Simulation summary

## M'-O<sub>4</sub>TaY
r2SCAN meta-GGA results
min. optical phonon freq. at Γ (imag. as negative): 119.6 cm-1
κ<sub>l</sub>,avg (300 K): 6.665 W/(m K)
κ<sub>l</sub>,avg (300 K, no isotope scattering): 6.668 W/(m K)

## CsRb3Pb4Br12 in Pm
MACE-MPA-0 (machine-learned potential) results
atomic volume: 39.1 Å3/atom